First-principles data

According to r²SCAN+rVV10//rev-vdW-DF2, solid Os(C10H14)(acac)2 (C10H14 has SMILES CC1=CCC2C=CCC1C2) (molecular solid, P21/c, 4 f.u. per primitive cell, assumed isostructural with the ruthenium analogue) (remark: the same calculation in rev-vdW-DF2 missed its lab check on differences between like compounds) has a static energy of sublimation ΔE_sub, phonons and molecular vibrations excluded of 140.2 kJ mol⁻¹ and a ΔH_subl at 298 K (est., static energy less 2RT) of 135.2 kJ mol⁻¹.
At the HISS level, Mg on Al's site in theta-Al2O3 in C2/m (on the Al site with 6 O neighbours at a mean 1.93 Å, net spin 1 μB at charge 0 and 0 μB at charge -1) (remark: from an extrapolated curve; such barriers missed their lab check, and real ones can be far lower) shows a hole capture barrier E_b (classical, CCD, initial charge state q = -1) of 0.01 eV and a Marcus activation energy for hole capture by the defect in charge state -1 of 0.02 eV.
According to DFT (r2SCAN), interfacial diffusion of Sn at the Mo(110)/TiN(111) coincidence interface with Ti-terminated TiN (near-coincidence 14:13 cell, rotated through 0.8°, TiN layer under 0.2% and -2.7% in-plane strain) (remark: this method missed its lab check; an idealized interface) has an activation energy for migration of the Sn–vacancy pair on Mo sites along [-111] of 1.89 eV and an activation energy for migration of the Sn–vacancy pair on Mo sites along [1-12] of 1.89 eV.
According to ωB97M-V/SMD//B3LYP-D4, the aqueous oxidation of the Ge-Ge bond of GeH(OH)2-GeH3 (a cluster model of germanium) by H2O2 with HF (3 further explicit waters, etchant at 1 mol/L, its parts already together, multistep oxidation) (remark: this method missed its lab check; the change with temperature is unreliable; ωB97M-V's barriers for Ge and SiGe are far above those from measured etch rates) has a Δ‡G at 80 °C (greatest increase from the reactants or any preceding local minimum) of 125.6 kJ mol⁻¹ and a log₁₀(k_TST/s⁻¹) per bond (80 °C, [preassociated etchant] = 1 M) of -5.7.